Computed values

formula	space group	method	electron effective mass m* [mₑ]
K₄SnGeSe₂Te₂	#6	r2SCAN+rVV10	0.36